Calculated properties

According to B2GP-PLYP-D3(BJ)//ωB97X-D3(BJ), gaseous ZnBr (name: zinc monobromide) (remark: not checked against measurements) has a vertical IP of 8.76 eV, an adiabatic ionisation potential (AIP) of 8.67 eV, an electron affinity at the fixed neutral geometry of 1.90 eV, an AEA of 2.18 eV and an anion vertical electron detachment energy (VEDE) of 2.60 eV.